Simulation summary

formula	space group	case	theory	remark	result
4H-SiC	P63mc	Mg on Si's site, 4H polytype, charge 0, spin 1, on the quasi-cubic site of Si, about Cs symmetry, nucleus: Mg with 4 C at 2.06 to 2.15 Å, part of the defect, 2.15 Å from the atom with the most spin	HSE06	-	²⁵Mg quadrupolar coupling constant C_Q -14.6 MHz; η_EFG 0.23; site spin magnetisation (Voronoi-cell integration) 0.098 electrons; integrated s spin density inside the atomic PAW sphere -0.007 electrons; p-orbital spin population in the atom's PAW sphere 0.035 electrons; N_d↑ − N_d↓ in the atom's PAW sphere 0.013 electrons
Cl-terminated Si(001)-(2×1) under −1.5% in-plane strain	-	reaction H(g) + Cl* → HCl(g) (abstraction by a radical) at a surface Si atom, 2.29 nm² cell	transition-state theory on HSE06-D3(BJ)//r²SCAN+rVV10 with a CCSD(T) cluster correction	r2SCAN+rVV10 missed its lab check on barriers	base-10 logarithm of the per-site rate (s⁻¹, per free site) of barrier crossing from the gas at 1 Torr and 400 °C 2.0; base-10 logarithm of the per-site rate (s⁻¹, per free site) of barrier crossing from the gas at 1 Torr and 600 °C 2.9; base-10 logarithm of the per-site rate (s⁻¹, per free site) of barrier crossing from the gas at 1 Torr and 800 °C 3.5; base-10 logarithm of the per-site rate (s⁻¹, per free site) of barrier crossing from the gas at 1 Torr and 1000 °C 3.9
a-InGaZnO (In:Ga:Zn = 2:1:1)	-	H atom (of a hydroxyl; nearest O at 0.970 and 2.39 Å; its O has In at 2.20 Å (which has 5 O), In at 2.27 Å (6 O), In at 2.42 Å (6 O)) at interstitial H (charge +1; as a hydroxyl; nearest metals In at 2.6 Å, In at 2.7 Å, In at 2.7 Å, Zn at 2.8 Å and Ga at 3.2 Å)	HSE06 on r²SCAN geometries	such values missed their lab check, which had only other elements; a learned potential made the glass	²H C_Q 0.294 MHz; quadrupolar asymmetry 0.04
monoclinic HfZrO4	Pc, monoclinic	C–vacancy complex (CO–VO), polar orthorhombic phase, Hf and Zr in alternate (001) planes, charge -1, spin 1/2, on the O site with 1 Hf and 2 Zr at a mean 2.11 Å and the O site with 2 Hf and 2 Zr at a mean 2.19 Å, about C1 symmetry	DD-PBE0 on HSE06 geometries	this charge is never the stable one	total net spin on carbon atoms 0.06 electrons; total net spin on hafnium atoms 0.18 electrons; total net spin on oxygen atoms 0.28 electrons; total net spin on zirconium atoms 0.48 electrons
amorphous indium gallium oxide (In:Ga = 1:1 in atomic ratio) with interstitial hydrogen	-	180-atom sample no. 7	HISS + transition-state theory with r²SCAN prefactors	a learned potential made the glass; the activation energy is too high, to judge by measurements	activation energy E_a for diffusion of the defect with charge +1 between 100 and 400 °C 1.84 eV; log D_0 (base 10, D_0 in cm²/s) from the Arrhenius relation D = D_0 exp(-E_a/kT), q = +1, 100 to 400 °C -0.8
the gas-phase dissociation MgCpBr → MgCp + Br	-	-	PBE0-D3(BJ)//ωB97X-D3(BJ)	not checked against measurements	energy required to break the bond at T = 0 K 4.19 eV
MoSe2 (4 layers, stacking AbA/BaB/AbA/BaB)	-	sites lettered from the bottom, anions in capitals	HSE06 on r²SCAN+rVV10 geometries	not checked against measurements	contribution of layer 1 from the bottom to the conduction band minimum 14 %; contribution of layer 2 from the bottom to the conduction band minimum 36 %; contribution of layer 3 from the bottom to the conduction band minimum 36 %; contribution of layer 4 from the bottom to the conduction band minimum 14 %
amorphous Ga-Zn oxide (Ga:Zn = 1:5)	-	Zn atom (bonded to 3 O and 1 H; to 4 O without the defect; 1.90 Å from the defect) at an O vacancy holding one H (charge +1; as H on metal; the missing O was bonded to 4 Zn; nearest metals Zn at 1.8 Å, Zn at 1.9 Å, Zn at 1.9 Å, Zn at 2.7 Å and Ga at 3.8 Å)	r2SCAN	not checked against measurements; a learned potential made the glass; without the cell's charged background, about 0.2 eV higher per unit of positive charge; with the core hole its sign may differ	Zn 1s XPS binding energy shift (initial-state approximation) referenced to the mean of all Zn sites in the defect-free film 1.06 eV; initial-state Zn 1s core-level binding energy shift relative to the same atom in the defect-free structure 0.89 eV